Computed values

NiPd7B4 [#8]; GGA-PBEsol (remark: doubtful: the cell and its end members may not have kept one structure); energy of mixing from Pd2B and Ni2B in the Pnnm structure: 36.35 meV/atom